We ran r²SCAN50 on SrPb2Ti3O9 [Pm] and found that its calculated largest eigenvalue gap in the neighborhood of the Fermi level is 6.325 eV and its calculated HOMO-LUMO gap is 6.325 eV.
When the zirconium titanium germanide ZrTiGe [I4/mmm] is calculated with DFT-r2SCAN, the lattice parameter a is 3.812 angstrom, the cell parameter along the c axis is 14.94 angstrom, the density is 6.477 g/cm³, the average distance from each atom to its closest neighbor is 2.737 angstrom and the minimum distance between any two atoms is 2.696 angstrom.
We ran optB88-vdW on a neutral O-site vacancy (v_O) (site 4 of 5) in calcium vanadium manganese oxide Ca2VMnO7 [Cm] (33-atom cell, from the pure elements) (remark: doubtful: it includes the strain energy of another functional's geometry) and found that its ΔE_f is 2.9 eV.
We ran DFT-r2SCAN on Cd replacing Zn (Cd_Zn) in monoclinic ZnWO4 (1 in 4) and found that its calculated largest eigenvalue gap in the neighborhood of the Fermi level is 3.359 eV and its calculated HOMO-LUMO gap is 3.359 eV.